According to DFT-PBEsol, hexagonal Ta$_{2}$Hf (#189) has an average DOS within approximately ±0.2 eV of the Fermi level of 1.458 states/eV per atom.
According to DFT (r2SCAN), cubic PdFe$_{3}$C (#221) has an average DOS within approximately ±0.2 eV of the Fermi level of 0.656 states/eV per atom, a spin polarisation of the electronic states near the Fermi level of -65.40 % and a largest local magnetic moment (spin contribution) of 2.804 μB.